| formula | space group | functional | atomic volume [Å^3/atom] |
|---|---|---|---|
| Bi₂Sc₂Sr₂S | I4/mmm | r²SCAN+rVV10 | 29 |
| Zr₂MnK₃S₆ | C2/m | r2SCAN meta-GGA | 23 |